{"formula": "tetragonal FrInO2", "sg": "I-42d", "case": "+2% [100] uniaxial strain", "xc": "r²SCAN", "atomic volume [Å³/atom]": 22}
{"formula": "tetragonal Cu2CdGeTe4", "sg": "I-42m", "case": "at 2 gigapascals", "xc": "HSE06", "atomic volume [Å³/atom]": 28}
{"formula": "orthorhombic BaAg2HfS4", "sg": "I222", "xc": "r²SCAN", "atomic volume [Å³/atom]": 25}
{"formula": "β-MoB", "sg": "Cmcm", "case": "+3.6% biaxial strain in the (100) plane", "xc": "vdW-DF3-opt2", "lowest Γ-point phonon frequency excluding acoustic modes (imaginary reported as negative) [cm-1]": 177.9}
{"formula": "tetragonal AgH4MoNO4", "sg": "I-4", "xc": "HSE06+D3", "computed energy band gap [eV]": 4.5}
{"formula": "tetragonal WNi2Al3", "sg": "P4/mmm", "xc": "r²SCAN", "ρλ product along [001] [10⁻¹⁶ Ω m²]": 14.49}
{"formula": "orthorhombic BaSrCu3O5", "sg": "Amm2", "case": "-3% equibiaxial strain in (001), other strain components zero", "xc": "r²SCAN", "remark": "doubtful: two programs disagree under PBEsol", "strain energy E_s [meV per atom]": 19.84}
{"formula": "tetragonal GeNi3Si2", "sg": "P4mm", "xc": "r²SCAN", "ρλ product along [001] [10⁻¹⁶ Ω m²]": 11.83}
{"formula": "Sr2ZnO3", "sg": "Immm", "xc": "PBEsol", "directionally averaged hole effective mass (harmonic mean) [mₑ]": 1.568, "G_H [GPa]": 50.97, "Hill-averaged Young's modulus [GPa]": 131.1, "VRH Poisson's ratio": 0.286, "polycrystalline P-wave velocity [km/s]": 5.585}
{"formula": "cubic Au3VTe4", "sg": "P-43m", "xc": "r²SCAN", "remark": "without LO-TO splitting", "maximum zone-center phonon frequency (no LO-TO splitting) [cm-1]": 245}
{"formula": "zinc blende SrO", "xc": "DD-r2SCANH", "computed E_g (direct) [eV]": 6.193, "experiment": "SrO (NaCl structure, Fm-3m): smallest direct gap = 5.79 eV (2 K, at X)"}
{"formula": "trigonal In2NP", "sg": "P3m1", "case": "under biaxial strain of -1.5% in the (0001) plane", "xc": "r²SCAN", "atomic volume [Å³/atom]": 20}
{"formula": "MnPd2Pb", "sg": "Fm-3m", "case": "+2.4% biaxial strain in the (001) plane", "xc": "r²SCAN", "atomic volume [Å³/atom]": 17}
{"formula": "rhombohedral Li2SnI6", "sg": "R-3", "xc": "PET-OMAD-S+D3(BJ) (machine-learned potential)", "G_H [GPa]": 11.09, "Hill-averaged Young's modulus [GPa]": 28.42, "c11 [GPa]": 44.80, "c12 [GPa]": 12.33, "c13 [GPa]": 13.28, "c33 [GPa]": 30.15}
{"formula": "CsAcF4", "sg": "P4/mmm", "xc": "SevenNet-l3i5 (machine-learned potential)", "atomic volume [Å³/atom]": 22}
{"formula": "orthorhombic B3N2P", "sg": "Imm2", "xc": "HSE06", "computed energy band gap [eV]": 1.5}
{"formula": "tetragonal Mg2AgInSe4", "sg": "I-42m", "xc": "PET-OMat-S (machine-learned potential)", "remark": "without LO-TO splitting", "maximum zone-center phonon frequency (no LO-TO splitting) [cm-1]": 265}
{"formula": "Nb3Al2", "sg": "P4/mbm", "xc": "HSE06", "computed energy band gap [eV]": 0.0}
{"formula": "orthorhombic SrLaAgSeTe2", "sg": "Cmcm", "xc": "HSE06", "ΔH_f [eV/atom]": -1.6}
{"formula": "tetragonal CaPtAgGe2", "sg": "I-4m2", "xc": "PBEsol+U", "atomic volume [Å³/atom]": 19}
{"formula": "monoclinic LaBiO4", "sg": "C2/c", "xc": "MACE-MPA-0+D3(BJ) (machine-learned potential)", "lowest Γ-point phonon frequency excluding acoustic modes (imaginary reported as negative) [cm-1]": 89.56}
{"formula": "orthorhombic HfMo2N", "sg": "Cmmm", "xc": "LDA", "ΔH_f [eV/atom]": -0.8}
{"formula": "monoclinic Ag3ScIn2Se6", "sg": "C2/m", "xc": "PET-OMat-S (machine-learned potential)", "K_0 [GPa]": 43}
{"formula": "trigonal RaPbTeO6", "sg": "P312", "xc": "mTASK", "conduction-band effective mass [mₑ]": 0.60}